{"formula": "rutile-structured SnO2 (110) surface without adsorbates", "case": "etch step *Sn + *OH + HBr(g) → *Sn-Br + H2O(g) (HBr turning OH into H2O; once the site has reacted with 1 HBr), 1.29 nm² cell", "xc": "r²SCAN+rVV10", "remark": "not checked against measurements; a better way to the gas may need less; no saddle was found; sensitive to the slab's thickness", "overall barrier (largest rise from any state to a later one, desorption included) [eV]": 2.22}
{"formula": "otherwise clean GaAs(001) with the β2(2×4) reconstruction", "case": "reaction PH3(g) + Cl* → PH2* + HCl(g) (exchange with a surface group; the molecule's H atom bonds to the surface group's Cl atom, and the rest of the molecule stays on the surface) at a surface Ga atom at the trench's edge, a neighbouring As bears H, 2.55 nm² cell", "xc": "rev-vdW-DF2//r²SCAN+rVV10", "remark": "not checked against measurements; a higher saddle may lie on the way; the barrier may be largely the molecule's release from another site; the path ends above the lowest product, and the step's own rise may be far lower", "overall barrier (largest rise from any state to a later one, desorption included) [eV]": 1.96}
{"formula": "Si(100)-(2×1):H (one H per dimer atom)", "case": "reaction Si-H* + Zr(NEtMe)4 → Si-Zr(NEtMe)3* + HNEtMe (ligand exchange on a hydrogen-ended surface), 1.18 nm² cell", "xc": "rev-vdW-DF2//r²SCAN+rVV10", "remark": "not checked against measurements; the saddle covers only part of the step", "overall barrier (largest rise from any state to a later one, desorption included) [eV]": 0.54}
{"formula": "α-cristobalite SiO2(101) with 4.9 Q3 silanols (single Si-OH) per nm²", "case": "reaction O-SiH2(NHtBu)* + OH → O-SiH2(OH)* + NHtBu (ligand's substitution by a radical; following O-H* + SiH2(NHtBu)2 → O-SiH2(NHtBu)* + tBuNH2; the grafted Si is bonded to one O of the surface), 1.63 nm² cell", "xc": "ωB97M-V//r²SCAN+rVV10", "remark": "not checked against measurements; no saddle was found", "overall barrier (largest rise from any state to a later one, desorption included) [eV]": 0.87}
{"formula": "β-Si3N4(0001) terminated with 6.0 NH2 and 6.0 NH groups per nm²", "case": "reaction N-H* + N-SiH2Cl* → (N)2SiH2* + HCl (later ligand exchange; following N-H* + SiH2Cl2 → N-SiH2Cl* + HCl; the grafted Si is bonded to one NH of the surface), 1.50 nm² cell", "xc": "HSE06-D3(BJ)//r²SCAN+rVV10", "remark": "r2SCAN+rVV10 missed its lab check on barriers; may be largely strain; other bonds change too; the path ends above the lowest product, and the step's own rise may be far lower", "overall barrier (largest rise from any state to a later one, desorption included) [eV]": 1.93}
{"formula": "bare anatase TiO2(001) surface", "case": "etch step (*Cl)2(*O)TiCl2 → the surface without it + TiCl4(g) (TiCl4 leaving; once the site has reacted with 4 HCl), 1.28 nm² cell", "xc": "ωB97M-V//r²SCAN+rVV10", "remark": "not checked against measurements; it's only for a move to another site; other bonds change too; the saddle may be that of another motion; the surface is metastable, as it has a lower form", "overall barrier (largest rise from any state to a later one, desorption included) [eV]": 2.13}
{"formula": "fluorinated monoclinic HfO2(-111), with 18.3 F per nm²", "case": "ligand transfer F* + B(OCH3)3 → OCH3* + BF(OCH3)2, which hands OCH3 to a top Hf atom (originally bonded to 5 F and 3 O), 1.31 nm² cell", "xc": "RPBE//r²SCAN+rVV10", "remark": "r2SCAN+rVV10 missed its lab check on barriers; a higher saddle may lie on the way; other bonds change too; the barrier may be largely the molecule's release from another site; the product has a lower form; the starting site has a lower form; the surface is metastable, as it has a lower form", "overall barrier (largest rise from any state to a later one, desorption included) [eV]": 1.44}
{"formula": "inward diffusion of Si at the N-terminated ε-TaN(10-11) surface", "case": "1.2 Si atoms/nm², from its most stable site on the surface to that 2.15 to 4.3 Å deep", "xc": "RPBE on rescaled rev-vdW-DF2 geometries", "remark": "not checked against measurements; the saddle leads to a state with a displaced host atom", "overall barrier (without zero-point energy) [eV]": 8.11}
{"formula": "out-diffusion of N at Si-terminated C49-TiSi2(021)", "case": "axes a < c < b, 1.2 N atoms/nm², from its most stable site 2.37 to 4.73 Å deep to that up to 2.37 Å deep", "xc": "RPBE on rescaled rev-vdW-DF2 geometries", "remark": "not checked against measurements; the real surface would probably be partly covered by its own adatoms", "overall barrier (without zero-point energy) [eV]": 1.03}
{"formula": "GaF3(01-12) with one added GaF3 unit", "case": "ligand transfer F* + HCl → Cl* + HF, which hands Cl to the added Ga atom (originally bonded to 6 F), 2.01 nm² cell", "xc": "r²SCAN+rVV10", "remark": "this method missed its lab check on barriers; a barrierless path may exist; a surface atom is also pulled from its site; the product has a lower form; the saddle may be that of another motion", "overall barrier (largest rise from any state to a later one, desorption included) [eV]": 1.47}
{"formula": "N diffusion toward the bulk at the Rh(100) surface", "case": "the most weakly bound atom of an adsorbed layer of 5.2 N atoms/nm² (3 per cell), with the others left on the surface, from its most stable site on the surface to that up to 2.15 Å deep", "xc": "rev-vdW-DF2", "remark": "not checked against measurements", "overall barrier (without zero-point energy) [eV]": 1.50, "zero-point correction to the barrier [eV]": 0.01, "rate prefactor (300 °C) [s⁻¹]": 4.2e+12}
{"formula": "LaF3(0001)", "case": "ligand transfer F* + BCl3 → Cl* + BFCl2, which hands Cl to a top La atom (originally bonded to 9 F; already with 2 Cl in place of as many F), 1.33 nm² cell", "xc": "rev-vdW-DF2//r²SCAN+rVV10", "remark": "r2SCAN+rVV10 missed its lab check on barriers; a more strongly bound state lies off this path; other bonds change too; the saddle may be that of another motion", "overall barrier (largest rise from any state to a later one, desorption included) [eV]": 0.38}